Computed values

Experimentally, TlCl (Pm-3m) has a shear modulus of 9.2 GPa, a Young's modulus of 24 GPa, a Poisson's ratio of 0.33 (CsCl type, 300 K, Hill average from single-crystal constants, ultrasonic pulse), a longitudinal speed of sound of 2.26 km/s (298 K) and a transverse speed of sound of 1.159 km/s (CsCl type, 298 K, Hill average from single-crystal constants, ultrasonic pulse). According to PET-OMAD-S (machine-learned potential), thallium monochloride (TlCl) (space group #221) has a shear modulus (Hill average) of 10.93 GPa, a Young's modulus (Hill average) of 29.13 GPa, an energy relative to the rocksalt structure of 3.00 meV/atom, a Poisson's ratio (Hill average) of 0.333, a longitudinal speed of sound in a polycrystal of 2.423 km/s and a transverse speed of sound in a polycrystal of 1.211 km/s.

At the DFT (PBE) level, TiAl (space group R-3m) shows a volume of 16.8 Å³ per atom.

At the r2SCAN meta-GGA level, HfMoC₂ (space group #166) shows a density of states within about 0.2 eV of the Fermi level of 0.297 states/eV per atom and a mean Fermi velocity of 5.368 10⁵ m/s.

According to B3LYP, beta-Y2Si2O7 (space group C2/m) has a calculated band gap of 6.85 eV.